Calculated properties

Ni2Ag2In5Bi (space group P3m1, no. 156) was studied in r²SCAN+rVV10, where its V/N equals 20.7 Å³/atom. Hf6SnBi2 (space group P-62c) was studied in DFT-PBEsol, where its transverse elastic wave velocity in the polycrystal equals 1.375 km s⁻¹ and its elastic Debye temperature θ_D equals 164.7 K.